Simulation summary

| Formula | Space group | Case | Method | Remark | Energy of formation [eV] |
|---|---|---|---|---|---|
| CaScAu4Al2 | R-3m, #166 | neutral Ca vacancy defect (Vac(Ca)), relative to the pure elements, supercell of 32 atoms | DFT-HSE06 | doubtful: it includes the strain energy of another functional's geometry | 2.50 |
| Sr2Cu4ZnSi3 | P-4m2, #115 | neutral native Cu interstitial (Cu(i)), relative to the pure elements, supercell of 30 atoms | SevenNet-l3i5 (machine-learned potential) | - | 1.12 |
| HfPtTe4 | P-3m1, #164 | neutral Te vacancy defect (Vac(Te)) (next to 3 Hf), relative to the pure elements, supercell of 24 atoms | rVV10 | - | 3.15 |
| Pt12GaSn3 | P4/mmm | neutral Sn-on-Pt antisite (site 2 of 5), 32-atom cell, from the pure elements | OFR2 | doubtful: it includes the strain energy of another functional's geometry | 2.45 |
| In6GaAlN8 | Pm | neutral N vacancy (site 6 of 8), 32-atom cell, from the pure elements | DFT-r2SCAN | - | 1.75 |
| TaW2N3 | P3m1 | neutral W vacancy (site 3 of 4), 48-atom cell, from the pure elements | r²SCAN+rVV10 | doubtful: it includes the strain energy of another functional's geometry | 0.69 |
| BaGd2O4 | Fd-3m, #227 | neutral Ba vacancy defect (Vac(Ba)), relative to the pure elements, supercell of 28 atoms | DFT-PBEsol | - | 8.05 |
| SrGa2Al6 | P4/mmm, #123 | neutral Al on the Ga site (Al(Ga)), relative to the pure elements, supercell of 36 atoms | DFT-PBEsol | - | 0.47 |
| Ga7AlAsSb7 | R3m | neutral Sb-on-Ga antisite (site 6 of 7), 48-atom cell, from the pure elements | DFT-r2SCAN | - | 2.22 |
| CsSc3Cu2Te6 | C2/m | neutral Sc vacancy (7-fold site), 36-atom cell, from the pure elements | DFT (LDA) | doubtful: it includes the strain energy of another functional's geometry | 4.46 |
| Rb2CaCl2I2 | I4/mmm, #139 | neutral Rb on the Ca site (Rb(Ca)), relative to the pure elements, supercell of 35 atoms | DFT-r2SCAN | - | 4.57 |
| MgZnGa4O8 | C2/m, #12 | neutral Ga vacancy defect (Vac(Ga)) (4-fold site), relative to the pure elements, supercell of 28 atoms | r²SCAN+rVV10 | - | 9.56 |